| Compound | Space group | Case | Theory | Remark | Result |
|---|---|---|---|---|---|
| (111) face-centered cubic ruthenium surface | - | 6.5 Å slab | GGA-PBEsol | - | near-Fermi-level density of states (DOS, window half-width ≈ 0.2 eV) 0.946 states/eV per atom |
| TiSnS2Se2 | No. 10 | free-standing 2D crystal, 1L | PBE+D3(BJ) | - | near-Fermi-level density of states (DOS, window half-width ≈ 0.2 eV) 0.204 states/eV per atom |
| (010) Zr2Ti2CrN5 surface | No. 71 | 4.4 Å slab | GGA-PBEsol | - | near-Fermi-level density of states (DOS, window half-width ≈ 0.2 eV) 0.471 states/eV per atom; spin polarization ratio near the Fermi energy 8.84 %; largest atomic spin magnetic moment 2.173 μB |
| PtNiGeSi | Pmc21 | (010) surface, 12.0 Å film | GGA-PBE | - | near-Fermi-level density of states (DOS, window half-width ≈ 0.2 eV) 0.489 states/eV per atom |
| Ti2SiGe | P-6m2 | (010) surface, 5.2 Å film | GGA-PBEsol | - | near-Fermi-level density of states (DOS, window half-width ≈ 0.2 eV) 0.915 states/eV per atom |
| (110) WMo surface | No. 123 | 9.0 Å slab | WC | doubtful | near-Fermi-level density of states (DOS, window half-width ≈ 0.2 eV) 0.883 states/eV per atom |
| ThFe2CSi | Cmcm | (100) surface, 5.8 Å film | r2SCAN+rVV10 | - | near-Fermi-level density of states (DOS, window half-width ≈ 0.2 eV) 0.749 states/eV per atom; spin polarization ratio near the Fermi energy -21.80 %; largest atomic spin magnetic moment 1.718 μB |
| cupric oxide | - | slab cut parallel to the (101) plane, thickness ~8 Å, Se replacing the outermost O atoms | GGA-PBEsol | - | near-Fermi-level density of states (DOS, window half-width ≈ 0.2 eV) 0.453 states/eV per atom; spin polarization ratio near the Fermi energy 8.03 %; largest atomic spin magnetic moment 0.296 μB |
| (11-20) MnFePtNi surface | No. 160 | 8.0 Å slab | r2SCAN meta-GGA | not the ground state | near-Fermi-level density of states (DOS, window half-width ≈ 0.2 eV) 0.679 states/eV per atom; spin polarization ratio near the Fermi energy -40.92 %; largest atomic spin magnetic moment 4.065 μB |
| (010) FeCoB2 surface | No. 11 | 7.5 Å slab | GGA-PBE | - | near-Fermi-level density of states (DOS, window half-width ≈ 0.2 eV) 0.607 states/eV per atom; spin polarization ratio near the Fermi energy -59.35 %; largest atomic spin magnetic moment 1.851 μB |
| (001) Nb3Mo4 surface | No. 12 | 21.3 Å slab | DFT-LDA | - | near-Fermi-level density of states (DOS, window half-width ≈ 0.2 eV) 0.731 states/eV per atom |
| (001) C54 titanium disilicide surface | - | 10.7 Å slab | GGA-PBE | - | near-Fermi-level density of states (DOS, window half-width ≈ 0.2 eV) 0.585 states/eV per atom |
| cubic lanthanum dihydride | - | - | r2SCAN+D4 | - | near-Fermi-level density of states (DOS, window half-width ≈ 0.2 eV) 0.300 states/eV per atom; ⟨vF⟩ 5.393 10⁵ m/s |
| tantalum nitride | - | slab cut parallel to the (11-20) plane, ≈7-Å-thick layer | r2SCAN meta-GGA | - | near-Fermi-level density of states (DOS, window half-width ≈ 0.2 eV) 0.496 states/eV per atom |
| TaC | - | (001) film, about 9 Å thick, with Nb for the outermost Ta | GGA-PBEsol | - | near-Fermi-level density of states (DOS, window half-width ≈ 0.2 eV) 0.415 states/eV per atom |
| (111) CaCd3 surface | No. 221 | 10.5 Å slab | GGA-PBEsol | - | near-Fermi-level density of states (DOS, window half-width ≈ 0.2 eV) 0.601 states/eV per atom |
| (110) Heusler TiRu2Al surface | - | 4.3 Å slab | r2SCAN meta-GGA | - | near-Fermi-level density of states (DOS, window half-width ≈ 0.2 eV) 1.006 states/eV per atom |
| (001) indium bismuthide surface | No. 129 | 19.5 Å slab | GGA-PBEsol | doubtful | near-Fermi-level density of states (DOS, window half-width ≈ 0.2 eV) 0.283 states/eV per atom |
| HfTiN | Cmmm | (100) surface, 3.5 Å film | GGA-PBE | - | near-Fermi-level density of states (DOS, window half-width ≈ 0.2 eV) 0.743 states/eV per atom |
| (110) PtSn4 surface | No. 68 | 8.4 Å slab | GGA-PBE | - | near-Fermi-level density of states (DOS, window half-width ≈ 0.2 eV) 0.460 states/eV per atom |
| (001) Pt2GeSi surface | No. 14 | 3.7 Å slab | r2SCAN+rVV10 | - | near-Fermi-level density of states (DOS, window half-width ≈ 0.2 eV) 0.524 states/eV per atom |
| (110) rocksalt indium phosphide surface | - | 5.8 Å slab | rev-vdW-DF2 | - | near-Fermi-level density of states (DOS, window half-width ≈ 0.2 eV) 0.647 states/eV per atom |
| (010) NbPt2 surface | No. 71 | 5.9 Å slab | GGA-PBE | - | near-Fermi-level density of states (DOS, window half-width ≈ 0.2 eV) 1.121 states/eV per atom |
| Pb3C2Ge | No. 156 | - | r2SCAN meta-GGA | - | near-Fermi-level density of states (DOS, window half-width ≈ 0.2 eV) 0.245 states/eV per atom |
| W2Cr5 | C2/m | - | r2SCAN meta-GGA | - | near-Fermi-level density of states (DOS, window half-width ≈ 0.2 eV) 0.618 states/eV per atom |
| rammelsbergite (nickel diarsenide) | - | (100) face, 11.8 Å slab | GGA-PBEsol | - | near-Fermi-level density of states (DOS, window half-width ≈ 0.2 eV) 0.334 states/eV per atom |
| TaWN2 | Imm2 | - | r2SCAN meta-GGA | - | near-Fermi-level density of states (DOS, window half-width ≈ 0.2 eV) 0.337 states/eV per atom; ⟨vF⟩ 5.553 10⁵ m/s |
| dimanganese arsenide | - | slab cut parallel to the (100) plane, thickness ~7 Å, Cu replacing the outermost Mn atoms | PW91 | - | near-Fermi-level density of states (DOS, window half-width ≈ 0.2 eV) 0.668 states/eV per atom; spin polarization ratio near the Fermi energy 10.61 %; largest atomic spin magnetic moment 3.142 μB |
| (001) RhCu2 surface | No. 139 | 16.4 Å slab | GGA-PBE | - | near-Fermi-level density of states (DOS, window half-width ≈ 0.2 eV) 1.133 states/eV per atom |
| TaB2 | - | (11-20) film, about 9 Å thick | DFT-LDA | - | near-Fermi-level density of states (DOS, window half-width ≈ 0.2 eV) 0.283 states/eV per atom |
| (10-10) WMoC2 surface | No. 164 | 10.1 Å slab | GGA-PBE | - | near-Fermi-level density of states (DOS, window half-width ≈ 0.2 eV) 0.377 states/eV per atom |
| (001) zirconium disilicide surface | No. 63 | 7.3 Å slab | r2SCAN meta-GGA | - | near-Fermi-level density of states (DOS, window half-width ≈ 0.2 eV) 0.363 states/eV per atom |